Computed values

## YPtSbO6 (P312)
a learned potential, quasi-harmonic to first order, on a structure that the potential relaxed and DFT didn't results
direction-averaged linear CTE at 300 K (MLIP): 3.3 ppm/°C
MLIP-predicted mean CLTE, 300 K to 1000 K: 4.4 ppm/°C
thermodynamic Grüneisen parameter at 300 K computed with a machine-learned interatomic potential: 0.66
thermal pressure coefficient αK_T at 300 K (MLIP): 1.58 MPa/K
axial thermal expansivity along a at T = 300 K using a machine-learned force field: 2.3 ppm/°C
linear thermal expansivity parallel to b at T = 300 K (machine-learned force field): 2.3 ppm/°C

## TiNi8Ga3 (P2/m)
a learned potential, quasi-harmonic to first order, on a structure that the potential relaxed and DFT didn't results
direction-averaged linear CTE at 300 K (MLIP): 12.0 ppm/°C
MLIP-predicted mean CLTE, 300 K to 1000 K: 12.6 ppm/°C
thermodynamic Grüneisen parameter at 300 K computed with a machine-learned interatomic potential: 1.92
thermal pressure coefficient αK_T at 300 K (MLIP): 6.32 MPa/K

## ZrReCo (Imma)
a learned potential, quasi-harmonic to first order, on a structure that the potential relaxed and DFT didn't results
direction-averaged linear CTE at 300 K (MLIP): 6.7 ppm/°C
MLIP-predicted mean CLTE, 300 K to 1000 K: 7.0 ppm/°C
thermodynamic Grüneisen parameter at 300 K computed with a machine-learned interatomic potential: 1.60
thermal pressure coefficient αK_T at 300 K (MLIP): 4.03 MPa/K
axial thermal expansivity along a at T = 300 K using a machine-learned force field: 9.3 ppm/°C
linear thermal expansivity parallel to b at T = 300 K (machine-learned force field): 7.9 ppm/°C

## Re4Al3 (I4/mmm)
a learned potential, quasi-harmonic to first order, on a structure that the potential relaxed and DFT didn't results
direction-averaged linear CTE at 300 K (MLIP): 6.0 ppm/°C
MLIP-predicted mean CLTE, 300 K to 1000 K: 6.6 ppm/°C
thermodynamic Grüneisen parameter at 300 K computed with a machine-learned interatomic potential: 1.63
thermal pressure coefficient αK_T at 300 K (MLIP): 4.25 MPa/K
axial thermal expansivity along a at T = 300 K using a machine-learned force field: 6.0 ppm/°C
linear thermal expansivity parallel to b at T = 300 K (machine-learned force field): 6.0 ppm/°C

## Cs2SrMnF6 (Fm-3m)
a learned potential, quasi-harmonic to first order, on a structure that the potential relaxed and DFT didn't results
direction-averaged linear CTE at 300 K (MLIP): 15.0 ppm/°C
MLIP-predicted mean CLTE, 300 K to 1000 K: 16.1 ppm/°C
thermodynamic Grüneisen parameter at 300 K computed with a machine-learned interatomic potential: 1.24
thermal pressure coefficient αK_T at 300 K (MLIP): 2.57 MPa/K
axial thermal expansivity along a at T = 300 K using a machine-learned force field: 15.0 ppm/°C
linear thermal expansivity parallel to b at T = 300 K (machine-learned force field): 15.0 ppm/°C

## MgCu4Cd2 (R-3)
a learned potential, quasi-harmonic to first order, on a structure that the potential relaxed and DFT didn't results
direction-averaged linear CTE at 300 K (MLIP): 19.9 ppm/°C
thermodynamic Grüneisen parameter at 300 K computed with a machine-learned interatomic potential: 2.02
thermal pressure coefficient αK_T at 300 K (MLIP): 5.27 MPa/K
axial thermal expansivity along a at T = 300 K using a machine-learned force field: 19.4 ppm/°C
linear thermal expansivity parallel to b at T = 300 K (machine-learned force field): 19.4 ppm/°C
axial thermal expansivity (1/c)(dc/dT) at 300 K from an ML potential: 20.9 ppm/°C

## CaMgNi4 (F-43m)
a learned potential, quasi-harmonic to first order, on a structure that the potential relaxed and DFT didn't results
direction-averaged linear CTE at 300 K (MLIP): 13.5 ppm/°C
MLIP-predicted mean CLTE, 300 K to 1000 K: 14.3 ppm/°C
thermodynamic Grüneisen parameter at 300 K computed with a machine-learned interatomic potential: 1.55
thermal pressure coefficient αK_T at 300 K (MLIP): 4.18 MPa/K
axial thermal expansivity along a at T = 300 K using a machine-learned force field: 13.5 ppm/°C
linear thermal expansivity parallel to b at T = 300 K (machine-learned force field): 13.5 ppm/°C

## Hf2TiTaAl3 (P6mm)
a learned potential, quasi-harmonic to first order, on a structure that the potential relaxed and DFT didn't results
direction-averaged linear CTE at 300 K (MLIP): 8.1 ppm/°C
MLIP-predicted mean CLTE, 300 K to 1000 K: 8.6 ppm/°C
thermodynamic Grüneisen parameter at 300 K computed with a machine-learned interatomic potential: 1.49
thermal pressure coefficient αK_T at 300 K (MLIP): 3.19 MPa/K
axial thermal expansivity along a at T = 300 K using a machine-learned force field: 7.8 ppm/°C
linear thermal expansivity parallel to b at T = 300 K (machine-learned force field): 7.8 ppm/°C

## LiNiAsO4 (Imma)
a learned potential, quasi-harmonic to first order, on a structure that the potential relaxed and DFT didn't results
direction-averaged linear CTE at 300 K (MLIP): 9.5 ppm/°C
MLIP-predicted mean CLTE, 300 K to 1000 K: 11.5 ppm/°C
thermodynamic Grüneisen parameter at 300 K computed with a machine-learned interatomic potential: 1.34
thermal pressure coefficient αK_T at 300 K (MLIP): 4.18 MPa/K
axial thermal expansivity along a at T = 300 K using a machine-learned force field: 15.2 ppm/°C
linear thermal expansivity parallel to b at T = 300 K (machine-learned force field): 7.1 ppm/°C

## La3Se4 (I-43d)
a learned potential, quasi-harmonic to first order, on a structure that the potential relaxed and DFT didn't results
direction-averaged linear CTE at 300 K (MLIP): 15.8 ppm/°C
MLIP-predicted mean CLTE, 300 K to 1000 K: 16.1 ppm/°C
thermodynamic Grüneisen parameter at 300 K computed with a machine-learned interatomic potential: 2.28
thermal pressure coefficient αK_T at 300 K (MLIP): 3.51 MPa/K
axial thermal expansivity along a at T = 300 K using a machine-learned force field: 15.8 ppm/°C
linear thermal expansivity parallel to b at T = 300 K (machine-learned force field): 15.8 ppm/°C

## MgNi2Pb (Fm-3m)
a learned potential, quasi-harmonic to first order, on a structure that the potential relaxed and DFT didn't results
direction-averaged linear CTE at 300 K (MLIP): 24.1 ppm/°C
thermodynamic Grüneisen parameter at 300 K computed with a machine-learned interatomic potential: 2.92
thermal pressure coefficient αK_T at 300 K (MLIP): 7.63 MPa/K
axial thermal expansivity along a at T = 300 K using a machine-learned force field: 24.1 ppm/°C
linear thermal expansivity parallel to b at T = 300 K (machine-learned force field): 24.1 ppm/°C
axial thermal expansivity (1/c)(dc/dT) at 300 K from an ML potential: 24.1 ppm/°C

## Os4Te3Se5 (R3)
a learned potential, quasi-harmonic to first order, on a structure that the potential relaxed and DFT didn't results
direction-averaged linear CTE at 300 K (MLIP): 6.5 ppm/°C
MLIP-predicted mean CLTE, 300 K to 1000 K: 6.8 ppm/°C
thermodynamic Grüneisen parameter at 300 K computed with a machine-learned interatomic potential: 1.53
thermal pressure coefficient αK_T at 300 K (MLIP): 3.10 MPa/K
axial thermal expansivity along a at T = 300 K using a machine-learned force field: 6.6 ppm/°C
linear thermal expansivity parallel to b at T = 300 K (machine-learned force field): 6.6 ppm/°C

## Ba2SrMoO6 (P21/c)
a learned potential, quasi-harmonic to first order, on a structure that the potential relaxed and DFT didn't results
direction-averaged linear CTE at 300 K (MLIP): 7.3 ppm/°C
MLIP-predicted mean CLTE, 300 K to 1000 K: 8.3 ppm/°C
thermodynamic Grüneisen parameter at 300 K computed with a machine-learned interatomic potential: 1.14
thermal pressure coefficient αK_T at 300 K (MLIP): 2.51 MPa/K

## tin nitride (Sn3N4) (Fd-3m)
a learned potential, quasi-harmonic to first order, on a structure that the potential relaxed and DFT didn't results
direction-averaged linear CTE at 300 K (MLIP): 4.7 ppm/°C
MLIP-predicted mean CLTE, 300 K to 1000 K: 6.1 ppm/°C
thermodynamic Grüneisen parameter at 300 K computed with a machine-learned interatomic potential: 1.15
thermal pressure coefficient αK_T at 300 K (MLIP): 2.67 MPa/K
axial thermal expansivity along a at T = 300 K using a machine-learned force field: 4.7 ppm/°C
linear thermal expansivity parallel to b at T = 300 K (machine-learned force field): 4.7 ppm/°C

## Ti2Ta7Al6 (Cmmm)
a learned potential, quasi-harmonic to first order, on a structure that the potential relaxed and DFT didn't results
direction-averaged linear CTE at 300 K (MLIP): 8.4 ppm/°C
MLIP-predicted mean CLTE, 300 K to 1000 K: 8.8 ppm/°C
thermodynamic Grüneisen parameter at 300 K computed with a machine-learned interatomic potential: 1.71
thermal pressure coefficient αK_T at 300 K (MLIP): 3.86 MPa/K
axial thermal expansivity along a at T = 300 K using a machine-learned force field: 7.9 ppm/°C
linear thermal expansivity parallel to b at T = 300 K (machine-learned force field): 6.4 ppm/°C

## Y2WN4 (Pnma)
a learned potential, quasi-harmonic to first order, on a structure that the potential relaxed and DFT didn't results
direction-averaged linear CTE at 300 K (MLIP): 5.3 ppm/°C
MLIP-predicted mean CLTE, 300 K to 1000 K: 6.3 ppm/°C
thermodynamic Grüneisen parameter at 300 K computed with a machine-learned interatomic potential: 1.03
thermal pressure coefficient αK_T at 300 K (MLIP): 2.09 MPa/K
axial thermal expansivity along a at T = 300 K using a machine-learned force field: 3.8 ppm/°C
linear thermal expansivity parallel to b at T = 300 K (machine-learned force field): 5.7 ppm/°C

## Si5As2 (Cmcm)
a learned potential, quasi-harmonic to first order, on a structure that the potential relaxed and DFT didn't results
direction-averaged linear CTE at 300 K (MLIP): 3.3 ppm/°C
MLIP-predicted mean CLTE, 300 K to 1000 K: 4.1 ppm/°C
thermodynamic Grüneisen parameter at 300 K computed with a machine-learned interatomic potential: 0.33
thermal pressure coefficient αK_T at 300 K (MLIP): 0.54 MPa/K
axial thermal expansivity along a at T = 300 K using a machine-learned force field: 2.5 ppm/°C
linear thermal expansivity parallel to b at T = 300 K (machine-learned force field): 3.8 ppm/°C

## Ba6CeO8 (Fm-3m)
a learned potential, quasi-harmonic to first order, on a structure that the potential relaxed and DFT didn't results
direction-averaged linear CTE at 300 K (MLIP): 10.8 ppm/°C
MLIP-predicted mean CLTE, 300 K to 1000 K: 11.5 ppm/°C
thermodynamic Grüneisen parameter at 300 K computed with a machine-learned interatomic potential: 1.42
thermal pressure coefficient αK_T at 300 K (MLIP): 2.49 MPa/K
axial thermal expansivity along a at T = 300 K using a machine-learned force field: 10.8 ppm/°C
linear thermal expansivity parallel to b at T = 300 K (machine-learned force field): 10.8 ppm/°C

## Ba4Re6O19 (I23)
a learned potential, quasi-harmonic to first order, on a structure that the potential relaxed and DFT didn't results
direction-averaged linear CTE at 300 K (MLIP): 5.6 ppm/°C
MLIP-predicted mean CLTE, 300 K to 1000 K: 6.6 ppm/°C
thermodynamic Grüneisen parameter at 300 K computed with a machine-learned interatomic potential: 0.95
thermal pressure coefficient αK_T at 300 K (MLIP): 2.15 MPa/K
axial thermal expansivity along a at T = 300 K using a machine-learned force field: 5.6 ppm/°C
linear thermal expansivity parallel to b at T = 300 K (machine-learned force field): 5.6 ppm/°C

## PON (I-43m)
a learned potential, quasi-harmonic to first order, on a structure that the potential relaxed and DFT didn't results
direction-averaged linear CTE at 300 K (MLIP): 2.9 ppm/°C
MLIP-predicted mean CLTE, 300 K to 1000 K: 4.9 ppm/°C
thermodynamic Grüneisen parameter at 300 K computed with a machine-learned interatomic potential: 0.10
thermal pressure coefficient αK_T at 300 K (MLIP): 0.12 MPa/K
axial thermal expansivity along a at T = 300 K using a machine-learned force field: 2.9 ppm/°C
linear thermal expansivity parallel to b at T = 300 K (machine-learned force field): 2.9 ppm/°C

## BeGa2O4 (I-42d)
a learned potential, quasi-harmonic to first order, on a structure that the potential relaxed and DFT didn't results
direction-averaged linear CTE at 300 K (MLIP): 2.4 ppm/°C
MLIP-predicted mean CLTE, 300 K to 1000 K: 4.3 ppm/°C
thermodynamic Grüneisen parameter at 300 K computed with a machine-learned interatomic potential: 0.40
thermal pressure coefficient αK_T at 300 K (MLIP): 1.10 MPa/K
axial thermal expansivity along a at T = 300 K using a machine-learned force field: 2.3 ppm/°C
linear thermal expansivity parallel to b at T = 300 K (machine-learned force field): 2.3 ppm/°C

## rock salt cobalt(II) oxide (Fm-3m)
a learned potential, quasi-harmonic to first order, on a structure that the potential relaxed and DFT didn't results
direction-averaged linear CTE at 300 K (MLIP): 10.0 ppm/°C
MLIP-predicted mean CLTE, 300 K to 1000 K: 11.4 ppm/°C
thermodynamic Grüneisen parameter at 300 K computed with a machine-learned interatomic potential: 1.55
thermal pressure coefficient αK_T at 300 K (MLIP): 5.63 MPa/K
axial thermal expansivity along a at T = 300 K using a machine-learned force field: 10.0 ppm/°C
linear thermal expansivity parallel to b at T = 300 K (machine-learned force field): 10.0 ppm/°C
expt.: linear thermal expansion coefficient = 15 10⁻⁶/K (298 to 623 K), Grüneisen parameter = 2.175 (rock salt, single crystal, 303 K, ultrasonic pulse)

## Sc3TaS7 (Cccm)
a learned potential, quasi-harmonic to first order, on a structure that the potential relaxed and DFT didn't results
direction-averaged linear CTE at 300 K (MLIP): 10.9 ppm/°C
MLIP-predicted mean CLTE, 300 K to 1000 K: 11.7 ppm/°C
thermodynamic Grüneisen parameter at 300 K computed with a machine-learned interatomic potential: 0.81
thermal pressure coefficient αK_T at 300 K (MLIP): 1.20 MPa/K
axial thermal expansivity along a at T = 300 K using a machine-learned force field: 14.5 ppm/°C
linear thermal expansivity parallel to b at T = 300 K (machine-learned force field): 8.5 ppm/°C

## Ti4Fe3Ga (Im-3m)
a learned potential, quasi-harmonic to first order, on a structure that the potential relaxed and DFT didn't results
direction-averaged linear CTE at 300 K (MLIP): 10.0 ppm/°C
MLIP-predicted mean CLTE, 300 K to 1000 K: 10.7 ppm/°C
thermodynamic Grüneisen parameter at 300 K computed with a machine-learned interatomic potential: 1.62
thermal pressure coefficient αK_T at 300 K (MLIP): 4.42 MPa/K
axial thermal expansivity along a at T = 300 K using a machine-learned force field: 10.0 ppm/°C
linear thermal expansivity parallel to b at T = 300 K (machine-learned force field): 10.0 ppm/°C

## Co5Be3GeSi (R3m)
a learned potential, quasi-harmonic to first order, on a structure that the potential relaxed and DFT didn't results
direction-averaged linear CTE at 300 K (MLIP): 9.7 ppm/°C
MLIP-predicted mean CLTE, 300 K to 1000 K: 11.1 ppm/°C
thermodynamic Grüneisen parameter at 300 K computed with a machine-learned interatomic potential: 1.68
thermal pressure coefficient αK_T at 300 K (MLIP): 5.95 MPa/K
axial thermal expansivity along a at T = 300 K using a machine-learned force field: 9.7 ppm/°C
linear thermal expansivity parallel to b at T = 300 K (machine-learned force field): 9.7 ppm/°C

## HfWCo (Imma)
a learned potential, quasi-harmonic to first order, on a structure that the potential relaxed and DFT didn't results
direction-averaged linear CTE at 300 K (MLIP): 6.6 ppm/°C
MLIP-predicted mean CLTE, 300 K to 1000 K: 6.9 ppm/°C
thermodynamic Grüneisen parameter at 300 K computed with a machine-learned interatomic potential: 1.58
thermal pressure coefficient αK_T at 300 K (MLIP): 3.93 MPa/K
axial thermal expansivity along a at T = 300 K using a machine-learned force field: 5.7 ppm/°C
linear thermal expansivity parallel to b at T = 300 K (machine-learned force field): 8.5 ppm/°C

## Cu2Hg (Fd-3m)
a learned potential, quasi-harmonic to first order, on a structure that the potential relaxed and DFT didn't results
direction-averaged linear CTE at 300 K (MLIP): 22.5 ppm/°C
thermodynamic Grüneisen parameter at 300 K computed with a machine-learned interatomic potential: 2.70
thermal pressure coefficient αK_T at 300 K (MLIP): 7.42 MPa/K
axial thermal expansivity along a at T = 300 K using a machine-learned force field: 22.5 ppm/°C
linear thermal expansivity parallel to b at T = 300 K (machine-learned force field): 22.5 ppm/°C
axial thermal expansivity (1/c)(dc/dT) at 300 K from an ML potential: 22.5 ppm/°C

## CaBeSiO4 (I-4)
a learned potential, quasi-harmonic to first order, on a structure that the potential relaxed and DFT didn't results
direction-averaged linear CTE at 300 K (MLIP): 10.1 ppm/°C
thermodynamic Grüneisen parameter at 300 K computed with a machine-learned interatomic potential: 1.27
thermal pressure coefficient αK_T at 300 K (MLIP): 2.88 MPa/K
axial thermal expansivity along a at T = 300 K using a machine-learned force field: -0.2 ppm/°C
linear thermal expansivity parallel to b at T = 300 K (machine-learned force field): -0.2 ppm/°C
axial thermal expansivity (1/c)(dc/dT) at 300 K from an ML potential: 30.7 ppm/°C

## Ti2Cu2B3 (Cmcm)
a learned potential, quasi-harmonic to first order, on a structure that the potential relaxed and DFT didn't results
direction-averaged linear CTE at 300 K (MLIP): 8.5 ppm/°C
MLIP-predicted mean CLTE, 300 K to 1000 K: 10.0 ppm/°C
thermodynamic Grüneisen parameter at 300 K computed with a machine-learned interatomic potential: 1.64
thermal pressure coefficient αK_T at 300 K (MLIP): 4.84 MPa/K
axial thermal expansivity along a at T = 300 K using a machine-learned force field: 9.1 ppm/°C
linear thermal expansivity parallel to b at T = 300 K (machine-learned force field): 10.4 ppm/°C

## Rb6MgF8 (Fm-3m)
a learned potential, quasi-harmonic to first order, on a structure that the potential relaxed and DFT didn't results
direction-averaged linear CTE at 300 K (MLIP): 25.2 ppm/°C
thermodynamic Grüneisen parameter at 300 K computed with a machine-learned interatomic potential: 1.37
thermal pressure coefficient αK_T at 300 K (MLIP): 2.45 MPa/K
axial thermal expansivity along a at T = 300 K using a machine-learned force field: 25.2 ppm/°C
linear thermal expansivity parallel to b at T = 300 K (machine-learned force field): 25.2 ppm/°C
axial thermal expansivity (1/c)(dc/dT) at 300 K from an ML potential: 25.2 ppm/°C

## lanthanum borate (LaBO3) (P21/m)
a learned potential, quasi-harmonic to first order, on a structure that the potential relaxed and DFT didn't results
direction-averaged linear CTE at 300 K (MLIP): 11.1 ppm/°C
MLIP-predicted mean CLTE, 300 K to 1000 K: 12.2 ppm/°C
thermodynamic Grüneisen parameter at 300 K computed with a machine-learned interatomic potential: 1.57
thermal pressure coefficient αK_T at 300 K (MLIP): 3.39 MPa/K